Simulation summary

| compound | case | functional | remark | anion-aligned VBM shift from the wurtzite film [eV] | conduction band minimum relative to that of the wurtzite film, aligned at the anions [eV] |
|---|---|---|---|---|---|
| Zn-Ti co-doped h-BN-like AlN (8.33% Zn, 8.33% Ti of cation sites), constrained to be planar | clamped to the wurtzite phase's (0001) plane at +2% biaxial strain, one quasi-random Al40Zn4Ti4N48 cell | HSE06 on r²SCAN+rVV10 geometries | not checked against measurements | 0.72 | 0.17 |